Simulation summary

- RhBi3La2Te9 (P31m, #157): r²SCAN+rVV10 formation energy per atom -0.69 eV atom⁻¹
- tetragonal VPbO3, double counting: following, kelvin: 1200: PBEsol+DMFT at 1200 K magnetic-ion character at the poorer band edge in DMFT, set to 0 if gapless or if a wide band determines the gap 81 %
- NiY3 (C2/m, #12): r2SCAN formation energy per atom -0.19 eV atom⁻¹
- beta-Mn-type Re2Mo3C: r2SCAN crystal density 13.59 g/cm3, ΔE vs. competing phases 82 meV per atom, atomisation energy per atom 6.59 eV atom⁻¹, DOS at EF 0.80 per eV per atom
- Mo7Si15BAsO48 (P1): r²SCAN+U crystal density 3.74 g/cm3
- NbCd2Li3O6 (Fddd, #70): r2SCAN K0 103 GPa
- Bi18GdSb5Se36 (Pm, #6): r²SCAN+rVV10 mean atomic volume 29.2 Å³ per atom
- Sr3Ca2As2Te2 (R-3m): r²SCAN+rVV10 net magnetic moment μ 0.00 μ_B/atom
- BeAl2O4 (Imma), N on O's site: the study of a defect (r²SCAN, against HSE06's band edges) ΔHf of the defect at EF = E_VBM + Eg/2 in its most favorable growth limit 1.92 eV
- Ti2HfNaN4 (R3m, #160): r2SCAN K0 173 GPa
- Ni2La2S(10-17) surface (R-3m, #166): r2SCAN workfunction 2.89 eV
- orthorhombic Cu2BaSe2(210) surface: r2SCAN surface energy γ 0.48 J/m^2
- Sc3HfSiO16As3 (P-4m2, #115): r2SCAN K0 179 GPa
- Ra2LaSbO6 (Fm-3m): r2SCAN mean atomic volume 16.7 Å³ per atom
- Zr8O2N3 (C2/m, #12): r2SCAN K0 186 GPa
- strontium mononitride (SrN) (C2/m, #12): r²SCAN+rVV10 K0 44 GPa
- Pd2SrGe2 (I4/mmm, #139): r2SCAN formation energy per atom -0.73 eV atom⁻¹
- AuBa3O4 (Pmma, #51), neutral vacant O site (VO), O-rich: r2SCAN ΔEf 2.15 eV
- IrLaBr(0001) surface (P-3m1, #164), slab: large: r2SCAN hydrogen adsorption energy calculated with the r²SCAN functional 0.17 eV, r²SCAN adsorption energy of CO -0.03 eV, E_ads(H) − E_ads(CO) (r²SCAN) 0.20 eV
- langasite-type strontium gallium germanate: PBEsol mean atomic volume 12.9 Å³ per atom
- Sn4CuPd3Zr4 (P-43m, #215): r2SCAN G 60 GPa, Young's modulus of elasticity 156 GPa
- InTiRh2 (I4/mmm, #139): r2SCAN crystal density 9.89 g/cm3, atomisation energy per atom 5.26 eV atom⁻¹, DOS at EF 0.314 per eV per atom
- Hg3ZnSe4 (I-42m), (102) surface: r²SCAN+rVV10 surface energy γ 0.36 J/m^2
- ULiO3Br (Imma, #74): r²SCAN+D4 mean atomic volume 19.4 Å³ per atom
- TiAl2NiO6 (R3, #146): r²SCAN+U (remark: the magnetic order is undecided) net magnetic moment μ 0.20 μ_B/atom
- Hf2SbAs (P63/mmc, #194), temperature: 1800: PET-MAD, by classical dynamics average coefficient of linear thermal expansion between 300 K and 1800 K from MD simulations using a universal machine-learning potential 11.1 ×10⁻⁶ K⁻¹
- AuPt15Ni16Ge7Si24B(001) surface (P1, #1): r2SCAN r²SCAN adsorption energy of H2O -0.41 eV, r²SCAN adsorption energy of NH3 -1.07 eV, E_ads(H2O) − E_ads(NH3) (r2SCAN) 0.66 eV
- Ti9Bi4O18 (P-1, #2), neutral vacant O site (VO): PBEsol change in net magnetic moment per vacancy 0.00 Bohr magnetons
- AgBe2AlS4 (I-4): r2SCAN net magnetic moment μ 0.00 μ_B/atom
- AlMgCsS3 (C2221, #20): HSE06 calculated energy gap 4.39 eV
- Li2MgCl4 (Fd-3m), (111) surface: r²SCAN+rVV10 surface energy γ 0.41 J/m^2
- carbon dioxide (CO2) (Cmce, #64): r²SCAN+rVV10 formation energy per atom -1.38 eV atom⁻¹